With DFT-r2SCAN, we obtain for substitutional aluminum on the zinc site in ZnNi3Y2Ge4 (space group P-4m2, tetragonal) (on 1 of 4 sublattice sites) a length of lattice vector a of 4.039 Å, a c-axis length of 9.964 Å, an average bond length at the dopant site (4 nearest neighbors) of 2.511 Å and a change in cell volume per atom of 0.185 %. Calculations on Sn5STe4 (space group C2/m, monoclinic) with DFT-r2SCAN yield a length of lattice vector a of 7.673 Å, a b of 4.430 Å and a c-axis length of 18.17 Å. Calculations on monazite-type calcium sulfate with DFT-HSE06 yield a length of lattice vector a of 6.386 Å, a b of 6.929 Å and a c-axis length of 8.119 Å. With r2SCAN+D3(BJ), we obtain for substitutional calcium on the hafnium site in 1T-hafnium ditelluride (space group P-3m1, trigonal) (on 1 of 9 sublattice sites) a length of lattice vector a of 4.007 Å, a c-axis length of 6.687 Å, an average bond length at the dopant site (6 nearest neighbors) of 3.049 Å and a change in cell volume per atom of 0.534 %. With DFT-r2SCAN, we obtain for substitutional lead on the molybdenum site in MoTiC2 (space group R-3m, rhombohedral) (on 1 of 7 sublattice sites) a length of lattice vector a of 3.105 Å, a c-axis length of 15.19 Å, an average bond length at the dopant site (6 nearest neighbors) of 2.317 Å and a change in cell volume per atom of 3.599 %. With DFT-HSE06, we obtain for S substituting for Se (next to 5 Ba and 1 Ca) in Ba3CaSe4 (space group Cmmm) (1 in 16) a length of lattice vector a of 9.139 Å, a b of 12.93 Å, a c-axis length of 4.568 Å, an average bond length at the dopant site (6 nearest neighbors) of 3.182 Å and a change in cell volume per atom of -0.686 %. Calculations on Al3Cu2Pt3 (space group P4mm, tetragonal) with DFT-r2SCAN yield a length of lattice vector a of 3.942 Å and a c-axis length of 7.351 Å. Calculations on Ag2Ba (space group P6/mmm, hexagonal) with DFT-r2SCAN yield a length of lattice vector a of 4.861 Å, a c-axis length of 4.360 Å, a mass per unit volume of 6.572 g cm⁻³, a nearest-neighbor distance averaged over all atoms of 3.055 Å and a min. internuclear distance of 2.806 Å. With DFT-r2SCAN, we obtain for substitutional platinum on the iron site (next to 3 Fe and 5 Si) in Fe11Si5 (space group Pm-3m, cubic) (on 1 of 22 sublattice sites) a length of lattice vector a of 5.631 Å, an average bond length at the dopant site (8 nearest neighbors) of 2.531 Å and a change in cell volume per atom of 5.241 %. With DFT-r2SCAN, we obtain for BaHfAs2 (space group C2/m) a length of lattice vector a of 7.067 Å, a b of 4.081 Å, a c-axis length of 7.748 Å, a mass per unit volume of 7.266 g cm⁻³, a nearest-neighbor distance averaged over all atoms of 2.888 Å and a mean As–neighbor distance (3 nearest neighbors) of 2.769 Å. Calculations on In3Te (space group R-3m, rhombohedral) with DFT-r2SCAN yield a length of lattice vector a of 4.187 Å and a c-axis length of 23.28 Å. Calculations on As substituting for In in chalcopyrite CuInS2 (space group I-42d) (1 in 8) with DFT-r2SCAN yield a length of lattice vector a of 5.530 Å, a c-axis length of 11.10 Å, an average bond length at the dopant site (4 nearest neighbors) of 2.510 Å and a change in cell volume per atom of -0.044 %.